{"compound": "RuWTaTi", "space_group": "P4mm", "method": "r2SCAN", "volume-normalized absorption cross section of a small nanosphere in water (400–700 nm) [μm²/μm³]": 11, "volume-normalized absorption cross section of a small nanosphere in water (700–1350 nm) [μm²/μm³]": 4.2}
{"compound": "ZrPSe", "space_group": "Immm", "method": "r2SCAN", "volume-normalized absorption cross section of a small nanosphere in water (400–700 nm) [μm²/μm³]": 6.8, "volume-normalized absorption cross section of a small nanosphere in water (700–1350 nm) [μm²/μm³]": 5.8}
{"compound": "AlPtIrMg", "space_group": "F-43m", "method": "r2SCAN", "volume-normalized absorption cross section of a small nanosphere in water (400–700 nm) [μm²/μm³]": 20, "volume-normalized absorption cross section of a small nanosphere in water (700–1350 nm) [μm²/μm³]": 5.4}
{"compound": "La4TeSeS2", "space_group": "P2/m", "method": "r²SCAN+rVV10", "volume-normalized absorption cross section of a small nanosphere in water (400–700 nm) [μm²/μm³]": 29, "volume-normalized absorption cross section of a small nanosphere in water (700–1350 nm) [μm²/μm³]": 13}
{"compound": "CuCaSrTe3", "space_group": "Cmcm", "method": "r²SCAN+rVV10", "volume-normalized absorption cross section of a small nanosphere in water (400–700 nm) [μm²/μm³]": 2.4, "volume-normalized absorption cross section of a small nanosphere in water (700–1350 nm) [μm²/μm³]": 16}
{"compound": "In4Pd2MgLa", "space_group": "Amm2", "method": "r2SCAN", "volume-normalized absorption cross section of a small nanosphere in water (400–700 nm) [μm²/μm³]": 15, "volume-normalized absorption cross section of a small nanosphere in water (700–1350 nm) [μm²/μm³]": 4.7}
{"compound": "TaO2", "space_group": "Pbca", "method": "r2SCAN", "volume-normalized absorption cross section of a small nanosphere in water (400–700 nm) [μm²/μm³]": 17, "volume-normalized absorption cross section of a small nanosphere in water (700–1350 nm) [μm²/μm³]": 1.7}
{"compound": "InRhMg2", "space_group": "P63/mmc", "method": "r2SCAN", "volume-normalized absorption cross section of a small nanosphere in water (400–700 nm) [μm²/μm³]": 25, "volume-normalized absorption cross section of a small nanosphere in water (700–1350 nm) [μm²/μm³]": 7.1}